Simulation summary

According to GGA-PBEsol, FeIr3Sn4 (R3, No. 146) (remark: not the ground state) has a formation energy of -0.02 eV/atom.

At the PET-OMat-S (machine-learned potential) level, Hf5SiN8 (I-4) shows a formation energy of -1.45 eV/atom.

According to DFT-LDA, RuNi3Si4 (Pm) (remark: doubtful: it includes the strain energy of another functional's geometry) has a formation energy of -0.61 eV/atom.

At the GGA-PBE level, Mg3Cd5O8 (Pm, No. 6) (remark: doubtful: it includes the strain energy of another functional's geometry) shows a formation energy of -1.72 eV/atom.

At the GGA-PBE level, WSO6 (P4mm, No. 99) shows a formation energy of -1.25 eV/atom.

According to GGA-PBE, NbSi2CGe2 (P3m1) (remark: doubtful: it includes the strain energy of another functional's geometry) has a formation energy of 0.27 eV/atom.

According to r²SCAN, Ta2Nb3TiC6 (Pm, No. 6) has a formation energy of -0.79 eV/atom.

At the RPBE level, BiIn3O6 (R3, No. 146) (remark: doubtful: it includes the strain energy of another functional's geometry) shows a formation energy of -1.34 eV/atom.

At the PET-MAD-S 1.6 (machine-learned potential) level, NbP (P-6m2) shows a formation energy of -1.11 eV/atom.

According to rSCAN, PbSi5C2Ge4 (Cm, No. 8) (remark: doubtful: it includes the strain energy of another functional's geometry) has a formation energy of 0.31 eV/atom.

According to r²SCAN, WCrAlC (P6_3mc, No. 186) has a formation energy of -0.06 eV/atom.

According to rSCAN, Bi3AlO6 (R3, No. 146) (remark: doubtful: it includes the strain energy of another functional's geometry) has a formation energy of -1.62 eV/atom.